{"formula": "Ga vacancy near the interface of Al2O3 on GaN(0001)", "case": "3.4 Å into the GaN from interface 1, the Ga face, (0001), of GaN against Al2O3, at a site bonded to 4 N", "xc": "HSE06", "remark": "one site in one model; this method missed its lab check", "U_eff = E(q+1) + E(q−1) − 2E(q) at q = -1 [eV]": 0.26}
{"formula": "substitutional Si on an Hf site near the amorphous HfO2/amorphous InGaZnO4 interface", "case": "2.5 Å into the amorphous HfO2 from interface 2, at a site bonded to 6 O", "xc": "r2SCAN", "remark": "one site in one model; includes a wider rearrangement of the stack; the same calculation in HSE06 missed its lab check", "U_eff = E(q+1) + E(q−1) − 2E(q) at q = +1 [eV]": -0.70}
{"formula": "O vacancy in the vicinity of the a-InGaZn4O7/a-Al2O3 interface", "case": "2.2 Å into the amorphous InGaZn4O7 from interface 1, at a site bonded to 4 Zn", "xc": "r2SCAN", "remark": "one site in one model; a lower structure may be missing; the same calculation in HSE06 missed its lab check", "U_eff = E(q+1) + E(q−1) − 2E(q) at q = +1 [eV]": -0.54}
{"formula": "O-site N in amorphous In-Ga mixed oxide ([In]:[Ga] = 1:2)", "case": "at an O site originally bonded to Ga at 1.85 Å, In at 2.12 Å, In at 2.19 Å, Ga at 2.21 Å", "xc": "DD-PBE0", "remark": "a learned potential made the glass; not checked against measurements, and a related check on crystals missed; a single hole may be bound too weakly; one site in one model; a lower form of another sort isn't counted", "effective electron correlation energy (U) [eV]": -2.89}